Simulation summary

gas-phase reaction Mo(CO)5(PMe3) → Mo(CO)5 + PMe3 by PBE0-D3(BJ) → Mo-P bond length to the leaving ligand in the reactant 2.499 Å, Σ(Wiberg-Mayer bond orders) to the leaving ligand 0.47, relaxed force constant of the bond that breaks 134 N/m, q_Bader(leaving ligand) in the reactant 0.17 e, electronic dissociation energy to unrelaxed fragments 220 kJ/mol
gas-phase reaction MoO2Cl2(PMe3) → MoO2Cl2 + PMe3 by PBE0-D3(BJ) → Mo-P bond length to the leaving ligand in the reactant 2.555 Å, Σ(Wiberg-Mayer bond orders) to the leaving ligand 0.53, relaxed force constant of the bond that breaks 122 N/m, q_Bader(leaving ligand) in the reactant 0.37 e, electronic dissociation energy to unrelaxed fragments 204 kJ/mol